When orthorhombic Zn2BeO3 (Imm2, No. 44) is calculated with r2SCAN with independent particles and HSE06's gap, at 589 nm, the double refraction at 589 nm (if that is longer than the direct-gap wavelength) is 0.026 and the refractive index at 589 nm (for photon energies below the direct gap) is 1.89.
When trigonal GaAsHCl (P3m1, No. 156) is calculated with r2SCAN with independent particles and HSE06's gap, at 589 nm, the double refraction at 589 nm (if that is longer than the direct-gap wavelength) is 0.699 and the refractive index at 589 nm (for photon energies below the direct gap) is 2.57.
We ran r2SCAN with independent particles and HSE06's gap, at 589 nm on monoclinic Na2Tl12TiNb6O24 (C2/m, No. 12) and found that its double refraction at 589 nm (if that is longer than the direct-gap wavelength) is 0.079 and its refractive index at 589 nm (for photon energies below the direct gap) is 2.17.
We ran r2SCAN with independent particles and HSE06's gap, at 589 nm on titanite (CaTiSiO5) (C2/c, No. 15) and found that its double refraction at 589 nm (if that is longer than the direct-gap wavelength) is 0.181 and its refractive index at 589 nm (for photon energies below the direct gap) is 1.98.